PBEsol run on Ag1 Ir2 Zn5 [I4/mmm], +0.5% uniaxial strain along [100] finished: mean density of states in a window of roughly ±0.2 eV centred on E_F = 0.384 states/eV per atom, elastic strain energy = 0.212 meV/atom, uniaxial normal stress (compression negative) = 0.930 GPa
r²SCAN run on Co1 Ga4 Ru1 Sc3 [P-6], -2.4% biaxial strain in the (0001) plane, other dimensions held finished: mean density of states in a window of roughly ±0.2 eV centred on E_F = 0.528 states/eV per atom, elastic strain energy = 18.59 meV/atom, mean biaxial stress (tension positive) = -7.717 GPa
r²SCAN run on Hg2 S3 Te1 Zn2 [Pmmm] finished: mean density of states in a window of roughly ±0.2 eV centred on E_F = 0.268 states/eV per atom
PBEsol run on Ru7Mo3 [P-6m2], on the lattice of Ru7Co3 finished: mean density of states in a window of roughly ±0.2 eV centred on E_F = 0.810 states/eV per atom
HSE06 run on ScPt2Co [P4/mmm] finished: mean density of states in a window of roughly ±0.2 eV centred on E_F = 0.263 states/eV per atom, spin polarization near the Fermi level = -50.27 %, largest single-site spin moment (m_max) = 2.204 Bohr magnetons
PBEsol+SOC run on Al2 Bi1 Sb1 [R-3m] finished: mean density of states in a window of roughly ±0.2 eV centred on E_F = 0.476 states/eV per atom
LDA run on O3 Pb1 Rh1 [P63/mmc], on the lattice of BaRhO3 finished: mean density of states in a window of roughly ±0.2 eV centred on E_F = 0.543 states/eV per atom
HSE06 run on Au2 Ga1 In1 Te4 [I-42m] finished: mean density of states in a window of roughly ±0.2 eV centred on E_F = 0.015 states/eV per atom
r²SCAN run on C1 Cr2 La2 Si2 [I4/mmm], at 4 GPa finished: mean density of states in a window of roughly ±0.2 eV centred on E_F = 0.730 states/eV per atom
r²SCAN run on Ag2 Al5 Cu3 [Cm], -0.8% biaxial strain in the (100) plane finished: mean density of states in a window of roughly ±0.2 eV centred on E_F = 0.219 states/eV per atom, elastic strain energy = 1.235 meV/atom, mean biaxial stress (tension positive) = -1.634 GPa
r2SCAN+SOC run on B1 Mg2 Pt4 [Cmmm], -2% biaxial strain in the (001) plane finished: mean density of states in a window of roughly ±0.2 eV centred on E_F = 0.283 states/eV per atom
mBEEF run on Al2 Cu1 Pt3 [P3m1] finished: mean density of states in a window of roughly ±0.2 eV centred on E_F = 0.421 states/eV per atom
MS1 run on Al1 Nb4 Sn1 [I422] finished: mean density of states in a window of roughly ±0.2 eV centred on E_F = 0.839 states/eV per atom
LDA run on Hf1 Mg1 O1 Sc2 [P4/mmm] finished: mean density of states in a window of roughly ±0.2 eV centred on E_F = 0.607 states/eV per atom
mTASK run on Ba1 Bi2 Cd1 Zn1 [Cmc21] finished: mean density of states in a window of roughly ±0.2 eV centred on E_F = 0.140 states/eV per atom
r²SCAN run on Al4NAs2Sb [R3m] (remark: doubtful: differences from other cells or methods may come from unequal k-meshes, smearings or other settings) finished: mean density of states in a window of roughly ±0.2 eV centred on E_F = 0.086 states/eV per atom
r²SCAN run on Pt1 Sn1 U1 [P-62m] finished: mean density of states in a window of roughly ±0.2 eV centred on E_F = 0.782 states/eV per atom, spin polarization near the Fermi level = 72.87 %, largest single-site spin moment (m_max) = 2.578 Bohr magnetons
rMS-RPBEl run on Al2 Ni3 Pd1 Ti2 [P3m1] finished: mean density of states in a window of roughly ±0.2 eV centred on E_F = 0.673 states/eV per atom
vdW-DF run on Ta2CrCu [P4/mmm] finished: mean density of states in a window of roughly ±0.2 eV centred on E_F = 0.948 states/eV per atom, Fermi velocity averaged over the Fermi surface = 2.864 10⁵ m/s
AM05 run on Ca1 Pt2 Sn1 Zn1 [P4/nmm] finished: mean density of states in a window of roughly ±0.2 eV centred on E_F = 0.450 states/eV per atom
MS-PBEl run on Mg2 Pt3 Si1 [R-3m], on the lattice of Mg2Ni3Si finished: mean density of states in a window of roughly ±0.2 eV centred on E_F = 0.260 states/eV per atom
mBEEF run on Ni3Pb4 [R-3m] finished: mean density of states in a window of roughly ±0.2 eV centred on E_F = 0.508 states/eV per atom
rSCAN run on Cu4 Ir1 Mo1 [F-43m] finished: mean density of states in a window of roughly ±0.2 eV centred on E_F = 0.751 states/eV per atom
LAK run on Mo1 Ni2 Zn1 [P4/mmm] finished: mean density of states in a window of roughly ±0.2 eV centred on E_F = 0.666 states/eV per atom, Fermi velocity averaged over the Fermi surface = 3.826 10⁵ m/s
rev-vdW-DF2 run on Se6 Sn2 V1 [C2/m], +3% uniaxial strain along [010], other dimensions held finished: mean density of states in a window of roughly ±0.2 eV centred on E_F = 0.587 states/eV per atom, spin polarization near the Fermi level = 49.54 %, largest single-site spin moment (m_max) = 0.932 Bohr magnetons, elastic strain energy = 5.183 meV/atom, uniaxial normal stress (compression negative) = 2.241 GPa
r²SCAN run on Be1 Pb3 S1 Te3 [R3m], on the lattice of BeHg3Te3S finished: mean density of states in a window of roughly ±0.2 eV centred on E_F = 0.267 states/eV per atom
r2SCAN-L run on Cu2 Ga1 Mn1 [Fm-3m], started as I4/mmm finished: mean density of states in a window of roughly ±0.2 eV centred on E_F = 0.322 states/eV per atom, Fermi velocity averaged over the Fermi surface = 7.816 10⁵ m/s, spin polarization near the Fermi level = -2.79 %, largest single-site spin moment (m_max) = 3.666 Bohr magnetons, energy relative to the Fm-3m phase = 1.42 meV/atom
r2SCAN-L run on AlB2-type HfB2 finished: mean density of states in a window of roughly ±0.2 eV centred on E_F = 0.104 states/eV per atom
r²SCAN run on Pd2 Pt5 Zn1 [I4/mmm], -1.2% biaxial strain in the (100) plane finished: mean density of states in a window of roughly ±0.2 eV centred on E_F = 0.924 states/eV per atom, elastic strain energy = 3.273 meV/atom, mean biaxial stress (tension positive) = -2.880 GPa
r2SCAN+SOC run on Al2 Co4 Mo1 Ta1 [P4/mmm], -1.5% biaxial strain in the (001) plane finished: mean density of states in a window of roughly ±0.2 eV centred on E_F = 0.285 states/eV per atom, largest single-site spin moment (m_max) = 1.239 Bohr magnetons, max. abs. orbital moment on a single atom = 0.040 Bohr magnetons
LDA run on Hf3ZrBi2P2 [P3m1] finished: mean density of states in a window of roughly ±0.2 eV centred on E_F = 0.278 states/eV per atom
PBEsol run on Al5 Cu2 Ni2 Rh1 [P4mm], -0.5% biaxial strain in the (001) plane finished: mean density of states in a window of roughly ±0.2 eV centred on E_F = 0.345 states/eV per atom, elastic strain energy = 0.307 meV/atom, mean biaxial stress (tension positive) = -0.856 GPa